Calculated properties

| Crystal | Space group | Functional | Remark | Formation energy [eV atom⁻¹] |
|---|---|---|---|---|
| hexagonal Co$_{2}$Ge | P6$_{3}$/mmc | DFT-HSE06 | doubtful: a missing or small moment may come from starting with too little spin, or none | 0.34 |
| InAl$_{6}$P$_{4}$Sb$_{3}$ | Cm | PET-OMat-S+D3(BJ) (machine-learned potential) | - | -0.27 |
| NiCoGe$_{2}$Si$_{2}$ | R3m | AM05 | - | -0.39 |
| lanthanum aluminum indium oxide La$_{2}$AlInO$_{6}$ | R-3 | DFT (LDA) | doubtful: it includes the strain energy of another functional's geometry | -3.16 |
| CdAsS2Br | C2/m | rMS-RPBEl | doubtful: it relaxed to a cell whose proportions differ from the given one's by over 8% | -0.33 |
| MgZn$_{2}$SSe$_{2}$ | Cmc2$_{1}$ | PET-OMat-S+D3(BJ) (machine-learned potential) | - | -0.92 |
| ordered Zn$_{0.5}$Cd$_{0.5}$At$_{2}$ | P222$_{1}$ | optB88-vdW | - | -0.63 |
| HfPtAl intermetallic | P6$_{3}$/mmc | AM05 | doubtful: it includes the strain energy of another functional's geometry | -0.91 |